second transition state in the aqueous cleavage of the Si-As bond of SiF3-AsH2 (a cluster model of arsenic-doped silicon) by OH⁻, 3 further explicit waters, etchant at 1 mol/L, associative path; at this point: Si-As breaks; ωB97M-V/SMD//B3LYP-D4; Wiberg bond order between the central Si and the leaving As 0.15; IAO partial charge of the central Si 2.06 e; intrinsic atomic orbital (IAO) charge of the departing arsenic -0.65 e
MgZn7Se8 (F-43m), Ru on Zn's site, an ordered alloy, on the 4b site with 4 Se neighbours at a mean 2.47 Å; DD-RSH-CAM (remark: less sure for a partly filled d or f shell; a charge may not be stable); (+/2+) double donor level above the valence band 0.53 eV; (+/2+) double donor level below the conduction band 2.67 eV; (0/+) donor level above the valence band 0.65 eV; (0/+) donor level below the conduction band 2.55 eV
Sb_6 on bare Ge(100)-p(2×2) featuring buckled surface dimers, no passivation, before reaction with the surface; HSE06+D3(BJ)//r2SCAN+rVV10 (remark: the same calculation in r2SCAN+rVV10 missed its lab check; may include a change of the surface itself); heaped or upright minus flat-lying energy difference 0.24 eV
uncovered (111) face of platinum, C atom (in C2H5; bonded to 2 H and C, and to Pt of the surface; one of 2 alike) of the adsorbed product of the step ZnEt* → Zn* + Et* (earlier: ZnEt2 dissociates at its bond to Et), θ = 0.94 nm⁻²; r2SCAN+rVV10 (remark: the program warned about the relaxation's electronic state; the product may have lower forms); bond distance R(C–H) 1.09 Å; internuclear distance of the carbon-carbon bond 1.51 Å; C–Pt(surf) bond length 2.07 Å; Δz above the uppermost heavy atom of the adsorbate-free surface 2.3 Å
alpha-quartz SiO2, aluminum–zirconium complex (AlSi–ZrSi), N↑ − N↓ equivalent to 1 μB at q = 0 and 0 μB at q = -1; HSE06 + one-dimensional multiphonon theory (remark: the pair isn't bound at some charges; from an extrapolated curve; near or past the s-wave limit, so it only shows fast capture; depends on where the coupling is taken; such values missed their lab check badly, and real capture can be far faster); hole capture cross-section σp at 300 K via direct multiphonon emission, defect charge q = -1 before capture 2.6e-13 cm²; hole capture cross-section σp at 150 K via direct multiphonon emission, defect charge q = -1 before capture 4.3e-13 cm²; hole capture cross-section σp at 450 K via direct multiphonon emission, defect charge q = -1 before capture 2.2e-13 cm²; direct multiphonon hole capture coefficient at 300 K for the defect in charge state -1 1.5e-06 cm³/s; thermal activation energy of σp near 300 K, hole capture by the defect in charge state -1 -0.01 eV
elementary step HCHO* → HCO* + H* on CH2CHCH2-covered Ru(0001) with 2.9 preadsorbed CH2CHCH2 per nm², in-plane cell area 1.02 nm²; rev-vdW-DF2 (remark: this method missed its lab check on clean surfaces' barriers; an adsorbed state may be short-lived); activation barrier for the back reaction starting from separately adsorbed products 0.54 eV
the reaction RuCl4* + Si* → RuCl3* + SiCl* on Ru/Si-terminated CsCl-type RuSi(110) precovered with 14.4 Si per nm², 0.97 nm² cell; r2SCAN+rVV10//rev-vdW-DF2 (remark: the same calculation in rev-vdW-DF2 missed its lab check on clean surfaces' barriers; the surface itself rearranges; an adsorbed state may be short-lived; only an estimate, as no saddle converged); activation energy Ea (reference: reactants adsorbed separately) 2.72 eV
amorphous In-Ga-Zn oxide (In:Ga:Zn = 3:1:1), O atom (of a hydroxyl; neighbours Zn at 2.02 Å (which has 4 O), In at 2.19 Å (6 O), In at 2.35 Å (6 O); H at 0.990 Å; 0.99 Å from the defect) at interstitial H (charge +1; as a hydroxyl; nearest metals Zn at 2.3 Å, In at 2.6 Å, In at 2.6 Å, In at 2.6 Å and In at 3.0 Å), 1 eV broadening, energy scale calibrated to ZnO's measured peak; r2SCAN with half a core hole (remark: such values missed their lab check; a learned potential made the glass; the structure isn't a minimum in HSE06; includes a lasting rearrangement of the glass); O K-edge absorption onset at a cross section of 0.25 Mb 533.41 eV; center of gravity of the O K-edge absorption from 528 to 548 eV 539.81 eV; O K-edge XAS peak position (1st of 2 peaks) 536.4 eV; energy position of oxygen K-edge XANES peak 2 of 2 539.7 eV
diamond cubic Si (Fd-3m, cubic), sulfur–selenium complex (SSi–SeSi), N↑ − N↓ equivalent to 1 μB at q = +1 and 0 μB at q = 0; DFT (r2SCAN) (remark: depends on the cell's size; such values missed their lab check); lattice relaxation energy in charge state +1, starting from the relaxed structure of charge state 0 0.01 eV; Huang–Rhys S of the final charge state +1 after a vertical transition at the geometry of charge state 0 0.55; effective phonon energy at charge +1, +1/0 configuration coordinate 23 meV; lattice relaxation energy in charge state 0, starting from the relaxed structure of charge state +1 0.01 eV; Huang–Rhys S of the final charge state 0 after a vertical transition at the geometry of charge state +1 0.53; effective phonon energy at charge 0, +1/0 configuration coordinate 22 meV
uncovered (111) face of palladium, C atom (bonded to 3 H and C; one of 2 alike) of intact adsorbed acetylacetone (enol), θ = 0.95 nm⁻²; RPBE ΔSCF on r2SCAN+rVV10 geometries (remark: its lab check passed, but had no case like this); EB(C 1s) (EF = 0, calibrated to one experimental line) 284.31 eV
gaseous SiF2Cl2, name: dichlorodifluorosilane; binary-encounter-Bethe (BEB) theory on G0W0 levels//ωB97X-D3(BJ) (remark: not checked against measurements); energy of the electron-impact ionisation cross-section maximum 86 eV
Br–H bond scission in adsorbed HBr on Mo(321) with a Br precoverage of 7.2 × 10^14 cm⁻², in-plane cell area 1.11 nm²; r2SCAN+rVV10//rev-vdW-DF2 (remark: not checked against measurements); reaction energy E_rxn, non-interacting separate adsorbates -2.23 eV
rutile TiO2 (P42/mnm, tetragonal), vanadium incorporated on the titanium sublattice, charge 0, spin 1/2, about C2v symmetry, nucleus: O with 2 Ti at 1.89 Å and 1 V at 2.16 Å, 2.16 Å from the atom with the most spin; hybrid DFT (HSE06) (remark: its structure isn't quite that of the measured centre); isotropic hyperfine parameter a for ¹⁷O 0.64 MHz; A_dip(¹⁷O) (A∥ = A_iso + 2A_dip) -0.34 MHz; ¹⁷O nuclear quadrupole coupling e²Qq/h -1.87 MHz; η_EFG 0.61; atomic spin population (Voronoi partitioning) -0.003 electrons; Np↑ − Np↓ in the atom's PAW sphere -0.005 electrons
GeS2 (amorphous), one HF molecule, at the bottleneck of one simulation cell, centered 2.38 Å from the nearest atom of the unperturbed glass, shortest guest–host contact H···S 2.01 Å; PBE0-D3(BJ) on r2SCAN+rVV10 geometries (remark: not checked against measurements; a learned potential made the glass); Ea for permeation (highest transition state on the easiest route through the glass vs. the free gas) -0.03 eV; energy barrier for diffusion along the easiest path through the glass (highest point minus lowest-energy site) 0.39 eV
As2Se3 (amorphous), reaction As-Se + H2 → As-H + H-Se of one molecule with one As-Se bond, product of attack on As with 3 Se ligands, at one bond of length 2.44 Å selected for a low TS, leaving Se attached to 2 As at 84° relative to the bond; r2SCAN+rVV10 (remark: a learned potential made the glass); As–Se distance (attacked atom to leaving atom) 3.83 Å; r(As_attacked–H_mol) for the molecule's attacking atom 1.53 Å; d(H_attacking–H_transferred) 2.63 Å; leaving Se–transferred H separation 1.49 Å
Si_i (within the layer) in free-standing single-layer WSi2N4; dielectric-dependent range-separated hybrid r2SCAN (remark: the same atoms are lower as another defect; such values missed their lab check); (0/+) donor level above the valence band 0.96 eV; (0/+) donor level below the conduction band 2.30 eV; defect level ε(+1/0) with respect to the vacuum level -4.84 eV; (−/0) acceptor level above the valence band 2.82 eV; (−/0) acceptor level below the conduction band 0.44 eV; defect level ε(0/-1) with respect to the vacuum level -2.97 eV